Simulation summary

dielectric-dependent PBE0 predicts that amorphous Mg0.8Hf0.2O0.87N0.22 on Ge (remark: a learned potential made the glass; this method failed its lab check) has a calculated forbidden gap width of the dielectric of 4.238 eV.
dielectric-dependent PBE0 gives amorphous B0.8Ta0.2O1.7 in contact with Ga2AsP (remark: a learned potential made the glass; this method failed its lab check) a calculated forbidden gap width of the dielectric of 7.527 eV.
dielectric-dependent PBE0 gives amorphous ZrxGe1−xO2 (x = 0.6) in contact with Si (remark: a learned potential made the glass; this method failed its lab check) a calculated forbidden gap width of the dielectric of 6.122 eV.
dielectric-dependent PBE0 gives amorphous Mg0.5Si0.5O1.29N0.14 in contact with ML WS2 (remark: a learned potential made the glass; this method failed its lab check) a calculated forbidden gap width of the dielectric of 6.699 eV.